First-principles data

Task: estimate the r²SCAN result for a V_Ge center in the near-interface region of SiO$_2$-on-Si$_{0.5}$Ge$_{0.5}$(001) with Si$_{0.5}$Ge$_{0.5}$ strained in plane to Si (6.4 Å into the Si0.5Ge0.5 from interface 1, at a site bonded to 2 Ge + 2 Si) (remark: one site in one model; one charge is only metastable; a nearby site is lower; a lower state of another sort isn't counted; the same calculation in HSE06 missed its lab check).
Answer: (+1/0) charge transition level above the VBM of Si$_{0.5}$Ge$_{0.5}$ -0.45 eV, (0/-1) charge transition level above the VBM of Si$_{0.5}$Ge$_{0.5}$ -0.03 eV and (-2/-3) charge transition level above the VBM of Si$_{0.5}$Ge$_{0.5}$ 0.74 eV